[r2SCAN+U] Co₂P₅O₁₆ (P2/c, No. 13): modulus of rigidity (G) = 41 GPa, elastic modulus (E) = 97 GPa
[r2SCAN+rVV10] ordered W₀.₇₅Mo₀.₂₅S₂ (P6̄m2, No. 187): modulus of rigidity (G) = 42 GPa, elastic modulus (E) = 103 GPa
[r²SCAN] Ba3MoN4 (Pbca): modulus of rigidity (G) = 22 GPa, elastic modulus (E) = 56 GPa
[r²SCAN] Mn₂VB₄ (Immm, No. 71): modulus of rigidity (G) = 221 GPa, elastic modulus (E) = 516 GPa
[r²SCAN] V₂O₅P (I4₁/amd, No. 141): modulus of rigidity (G) = 96 GPa, elastic modulus (E) = 244 GPa
[r²SCAN] Ba4Nb4O11 (P4/mmm): modulus of rigidity (G) = 89 GPa, elastic modulus (E) = 225 GPa
[r²SCAN] AuSrBaN (R3m, No. 160): modulus of rigidity (G) = 22 GPa, elastic modulus (E) = 56 GPa
[r²SCAN] Ce3As2N2 (C2/m): modulus of rigidity (G) = 43 GPa, elastic modulus (E) = 111 GPa
[r²SCAN] Hf₂LuN (Cmmm, No. 65): modulus of rigidity (G) = 70 GPa, elastic modulus (E) = 175 GPa
[r²SCAN] Fe3Ir8 (C2/m): modulus of rigidity (G) = 163 GPa, elastic modulus (E) = 415 GPa
[r2SCAN+rVV10] K3Ag3Bi2 (R-3m): modulus of rigidity (G) = 12 GPa, elastic modulus (E) = 30 GPa
[r²SCAN] YCr2B6 (Immm), no spin: modulus of rigidity (G) = 187 GPa, elastic modulus (E) = 447 GPa
[r²SCAN] Hf₃AlN₂ (P6₃/mmc, No. 194): modulus of rigidity (G) = 140 GPa, elastic modulus (E) = 338 GPa
[r²SCAN] Os₅TaHf₄ (P4/mmm, No. 123): modulus of rigidity (G) = 122 GPa, elastic modulus (E) = 314 GPa
[r²SCAN] WIn₆O₁₂ (R3̄, No. 148), no spin: modulus of rigidity (G) = 69.6 GPa, elastic modulus (E) = 184 GPa
[r²SCAN] Nb3N2 (Immm): modulus of rigidity (G) = 120 GPa, elastic modulus (E) = 313 GPa
[r²SCAN] CaMg2Pd (Cmcm): modulus of rigidity (G) = 19 GPa, elastic modulus (E) = 51 GPa
[r²SCAN] B19 IrMo (Pmma, No. 51): modulus of rigidity (G) = 182 GPa, elastic modulus (E) = 462 GPa
[r2SCAN+rVV10] K₂Te₃ (Pnma, No. 62): modulus of rigidity (G) = 10 GPa, elastic modulus (E) = 25 GPa
[r²SCAN] BiTaO4 (Pnna): modulus of rigidity (G) = 49 GPa, elastic modulus (E) = 126 GPa
[r2SCAN+rVV10] MoCa₆O₈ (Fm3̄m, No. 225): modulus of rigidity (G) = 74 GPa, elastic modulus (E) = 182 GPa
[r²SCAN] Ta₃Ca₂Na₂O₁₀ (I4/mmm, No. 139): modulus of rigidity (G) = 58 GPa, elastic modulus (E) = 153 GPa
[r²SCAN] orthorhombic MgCsH₃: modulus of rigidity (G) = 16 GPa, elastic modulus (E) = 39 GPa
[r2SCAN+rVV10] LiCs₂Sb (Cmcm, No. 63): modulus of rigidity (G) = 5 GPa, elastic modulus (E) = 14 GPa